Computed values

DFT-r2SCAN run on Cu [Fm-3m, #225], interstitial O-O pair, 108-site supercell, O–O distance 2.54 Å, 2 shared host neighbors, each O coordinated by 6 Cu finished: change in relaxation volume upon pair formation = -1.2 Å^3, maximum displacement d_max of the host atoms = 0.31 Å, Bader charge on O = -1.14 e, shortest O-Cu interatomic distance = 1.96 Å